{"compound": "substitutional S at the Al site of the Σ5 (310)[001] symmetric tilt grain boundary in CsCl-type IrAl", "system": "Γ = 1/0.85 atoms/nm²", "method": "DFT-r2SCAN", "remark": "not checked against measurements; the solute relaxes over 1 Å off that site", "segregation energy at the most stable site, relative to a substitutional site in bulk IrAl (negative = favorable segregation) [eV]": -2.83}